According to r2SCAN ΔSCF on r2SCAN+rVV10 geometries, a surface Ga atom (bonded to 3 N, and to Cl of the adsorbate; level with the adsorbate-free surface's top heavy atom; one of 2 alike) beside intact adsorbed TiCl4 on clean GaN(10-10) slab (adsorption density 1.01 nm⁻²) (remark: its lab check passed, but had no case like this; partly dissociated, with a bond stretched by over 18%) has a ΔEB(Ga 2p3/2) relative to the substrate line of 0.32 eV, an initial-state contribution to the substrate-referenced gallium 2p3/2 binding-energy shift of 0.22 eV and a final-state term of ΔEB(Ga 2p3/2) relative to the substrate peak of 0.10 eV.